- gaseous Fe(OAc)3, name: tris(acetato)iron: G0W0@ωB97X-D3(BJ)//ωB97X-D3(BJ) (remark: not checked against measurements) binding energy of occupied level 25 (counted from the highest, with levels of like energy grouped) 24.4 eV, binding energy of occupied level 26 (counted from the highest, with levels of like energy grouped) 30.3 eV, binding energy of occupied level 27 (counted from the highest, with levels of like energy grouped) 33.6 eV
- gaseous Cr(acac)3, name: tris(acetylacetonato)chromium: G0W0@ωB97X-D3(BJ)//ωB97X-D3(BJ) (remark: not checked against measurements) binding energy of occupied level 25 (counted from the highest, with levels of like energy grouped) 15.9 eV, binding energy of occupied level 26 (counted from the highest, with levels of like energy grouped) 16.2 eV, binding energy of occupied level 27 (counted from the highest, with levels of like energy grouped) 17.1 eV, binding energy of occupied level 28 (counted from the highest, with levels of like energy grouped) 17.9 eV, binding energy of occupied level 29 (counted from the highest, with levels of like energy grouped) 19.0 eV, binding energy of occupied level 30 (counted from the highest, with levels of like energy grouped) 22.4 eV
- gaseous CoCp(CO)(py), name: carbonyl(cyclopentadienyl)(pyridine)cobalt: G0W0@ωB97X-D3(BJ)//ωB97X-D3(BJ) (remark: not checked against measurements; a ground state's spin is unsure) binding energy of occupied level 25 (counted from the highest, with levels of like energy grouped) 14.6 eV, binding energy of occupied level 26 (counted from the highest, with levels of like energy grouped) 14.8 eV, binding energy of occupied level 27 (counted from the highest, with levels of like energy grouped) 14.9 eV, binding energy of occupied level 28 (counted from the highest, with levels of like energy grouped) 15.0 eV, binding energy of occupied level 29 (counted from the highest, with levels of like energy grouped) 15.0 eV, binding energy of occupied level 30 (counted from the highest, with levels of like energy grouped) 15.5 eV
- gaseous Ru(EtCp)Me(CO)2, name: dicarbonyl(ethylcyclopentadienyl)(methyl)ruthenium: G0W0@ωB97X-D3(BJ)//ωB97X-D3(BJ) (remark: not checked against measurements) binding energy of occupied level 25 (counted from the highest, with levels of like energy grouped) 25.0 eV, binding energy of occupied level 26 (counted from the highest, with levels of like energy grouped) 27.4 eV, binding energy of occupied level 27 (counted from the highest, with levels of like energy grouped) 34.0 eV
- gaseous ZrCl3(OPh), name: trichloro(phenoxo)zirconium: G0W0@ωB97X-D3(BJ)//ωB97X-D3(BJ) (remark: not checked against measurements) binding energy of occupied level 25 (counted from the highest, with levels of like energy grouped) 31.5 eV, binding energy of occupied level 26 (counted from the highest, with levels of like energy grouped) 38.8 eV
- gaseous WCl5(py), name: pentachloro(pyridine)tungsten: G0W0@ωB97X-D3(BJ)//ωB97X-D3(BJ) (remark: not checked against measurements) binding energy of occupied level 25 (counted from the highest, with levels of like energy grouped) 24.8 eV, binding energy of occupied level 26 (counted from the highest, with levels of like energy grouped) 25.1 eV, binding energy of occupied level 27 (counted from the highest, with levels of like energy grouped) 25.2 eV, binding energy of occupied level 28 (counted from the highest, with levels of like energy grouped) 26.4 eV, binding energy of occupied level 29 (counted from the highest, with levels of like energy grouped) 30.5 eV
- gaseous NiH(dmap), name: (1-dimethylamino-2-propoxo)hydridonickel: G0W0@ωB97X-D3(BJ)//ωB97X-D3(BJ) (remark: not checked against measurements) binding energy of occupied level 25 (counted from the highest, with levels of like energy grouped) 14.4 eV, binding energy of occupied level 26 (counted from the highest, with levels of like energy grouped) 14.4 eV, binding energy of occupied level 27 (counted from the highest, with levels of like energy grouped) 14.8 eV, binding energy of occupied level 28 (counted from the highest, with levels of like energy grouped) 14.8 eV, binding energy of occupied level 29 (counted from the highest, with levels of like energy grouped) 14.9 eV, binding energy of occupied level 30 (counted from the highest, with levels of like energy grouped) 15.7 eV
- gaseous Hf(NiPr2)(OMe)3, name: (diisopropylamido)trimethoxohafnium: G0W0@ωB97X-D3(BJ)//ωB97X-D3(BJ) (remark: not checked against measurements) binding energy of occupied level 25 (counted from the highest, with levels of like energy grouped) 24.7 eV, binding energy of occupied level 26 (counted from the highest, with levels of like energy grouped) 26.9 eV, binding energy of occupied level 27 (counted from the highest, with levels of like energy grouped) 29.8 eV
- gaseous RuF2Cl2, name: dichlorodifluororuthenium: G0W0@ωB97X-D3(BJ)//ωB97X-D3(BJ) (remark: not checked against measurements; a ground state's spin is unsure) binding energy of occupied level 25 (counted from the highest, with levels of like energy grouped) 35.9 eV, binding energy of occupied level 26 (counted from the highest, with levels of like energy grouped) 36.5 eV